Simulation summary

r2SCAN+U and HSE06 gives tetragonal PdVO4 (space group I41md) a highest polar longitudinal frequency of 735 cm-1.
r²SCAN predicts that orthorhombic Ca5Ga2As6 (space group Pbam) has a highest polar longitudinal frequency of 269 cm-1.
r2SCAN+rVV10 predicts that MoSeS (space group P-6m2) has a nearest neighbours (Mo–S) of 2.42 Å and a nearest neighbours (Mo–Se) of 2.51 Å.
r2SCAN+rVV10 predicts that monoclinic ordered CuIn0.5Ga0.5TeSe (space group C2) has a nearest neighbours (Cu–Se) of 2.41 Å, a nearest neighbours (Ga–Se) of 2.47 Å, a nearest neighbours (Cu–Te) of 2.55 Å and a nearest neighbours (In–Se) of 2.63 Å.